Simulation summary

β-Si3N4(0001) with 6.0 NH2 and 6.0 NH per nm², band of the rock of NH2 bonded to Si (3 modes per cell) at the reacting site before the step N-H* + SiPh(OMe)3 → N-SiPh(OMe)2* + MeOH, 1.5 nm² cell
functional: rev-vdW-DF2
remark: not checked against measurements
I_IR per cell (E ⊥ surface): 3.7 km/mol

monoclinic HfO2 (P21/c), Sc on Hf's site next to W on Hf's site, charge 0, spin 1/2, about C1 symmetry, nucleus: Sc with 7 O at 2.05 to 2.31 Å, part of the defect, 3.26 Å from the atom with the most spin
functional: r2SCAN on HSE06 geometries
net unpaired spin inside the atomic Voronoi polyhedron: 0.002 electrons

initial complex of GeCl(CH3)3 with Al(CH3)3 on the gas-phase ligand-exchange pathway to Ge(CH3)4 + Al(CH3)2Cl, calculated as a singlet
functional: ωB97X-D3(BJ)
entropy change from the isolated reactants at 298 K and 1 bar: -158.4 J/(mol K)
sum of Hirshfeld charges on the atoms of the first reactant: 0.27 e

α-cristobalite SiO2(101) surface with 4.9 single silanol groups per nm², C atom (in C6H17N3Zr; bonded to 2 H, N and Zr) of the adsorbed product of the step O-Zr(NMe2)3* + O → O-Zr(NMe2)2(NMeCH2)* + OH (earlier: Zr(NMe2)4 binds at O-H and loses NMe2 as HNMe2), adsorbate coverage of 0.61 per nm²
functional: HSE06 ΔSCF on r2SCAN+rVV10 geometries
remark: its lab check passed, but had no case like this; the product may have lower forms; less sure, as electrons probably drifted into a level that the hole pulls down
BE(C 1s) relative to E_vac of the surface prior to adsorption (single-line experimental calibration): 289.83 eV